[PBE+D3] GeSiO4 in Cmmm (remark: doubtful: it includes the strain energy of another functional's geometry): energy of formation = -2.16 eV per atom
[MACE-MPA-0 (machine-learned potential)] Zr2SnPtS8 in C2/m (remark: doubtful: it includes the strain energy of another functional's geometry): energy of formation = -0.85 eV per atom